## isolated neutral Sr–Ta atom pair, lowest electronic state found, unrestricted calculation
scalar-relativistic CCSD(T) results
remark: unlike r2SCAN's
N↑ − N↓ at 0.9 Å separation: 1
N↑ − N↓ at 1.8 Å separation: 1
N↑ − N↓ at 2 Å separation: 1

## rs-ZnO with 4.17 cation% Ca, σ = 0, single SQS configuration, Zn<sub>46</sub>Ca<sub>2</sub>O<sub>48</sub>
LDA results
remark: not checked against measurements
lattice constant a: 4.233 Å